## Mg2HfAlB8 (#191)
r2SCAN results
computed VBM–CBM gap: 0.00 eV

## W6RuPt (#200)
r2SCAN results
computed VBM–CBM gap: 0.00 eV

## Sc3CN (#156)
r2SCAN results
computed VBM–CBM gap: 0.00 eV

## BaPdP2O7 (#12)
HSE06 results
computed VBM–CBM gap: 3.58 eV

## stannite Ag2ZnSiSe4 (I-42m)
HSE06 results
computed VBM–CBM gap: 1.41 eV

## BaLu2O4 (#62)
DD-RSH-CAM with spin-orbit coupling results
computed VBM–CBM gap: 5.99 eV

## Si3P2 (#12)
HSE06 results
computed VBM–CBM gap: 1.87 eV

## BaBi2O4 (#166)
HSE06+D3 results
computed VBM–CBM gap: 3.14 eV

## Hg2AsO3 (#162)
HSE06 results
computed VBM–CBM gap: 1.36 eV

## ZnBeSe2 (#115)
HSE06 results
computed VBM–CBM gap: 3.51 eV

## rhodium orthovanadate (#30)
r2SCANh results
computed VBM–CBM gap: 1.61 eV

## Mo2Te3Se (#194)
HSE06 results
computed VBM–CBM gap: 1.19 eV

## BaSrGaTaO6 (#216)
PBE0 results
computed VBM–CBM gap: 6.36 eV

## KTaO2 (#160)
TASK results
computed VBM–CBM gap: 2.22 eV

## Na4Zn3V3O12Cl (P-43n)
HSE06 results
computed VBM–CBM gap: 5.11 eV

## MgIn2Te2Se2 (#5)
HSE06 results
computed VBM–CBM gap: 1.90 eV